Task: estimate the DFT-r2SCAN result for bromine replacing oxygen (2-fold site) in magnesium metavanadate [C2/m, no. 12] (1 out of 36) (remark: doubtful: it includes the strain energy of another functional's geometry).
Answer: substitution energy E$_{sub}$ 2.37 eV

Task: estimate the r²SCAN+SOC result for Sn substituting for Al (8-fold site) in Ca3Ag2Al9 [C2/m] (1 in 18) (remark: doubtful: it includes the strain energy of another functional's geometry).
Answer: substitution energy E$_{sub}$ 0.08 eV